First-principles data

[DFT-r2SCAN] monoclinic HfO2 (space group P21/c), Al on Hf's site next to a vacancy of O, on the O site with 3 Hf neighbours at a mean 2.08 Å, net spin 1 μB at charge +2 and 0 μB at charge +1, in a metastable form at charge +1 (remark: one charge would lose its carrier to a band): ΔQ (+2/+1) = 4.27 amu^½ Å, maximum atomic displacement between charge states +2 and +1 = 0.40 Å